{"formula": "BaRe2O8", "sg": "P-3", "xc": "r2SCAN meta-GGA", "bulk modulus [GPa]": 9}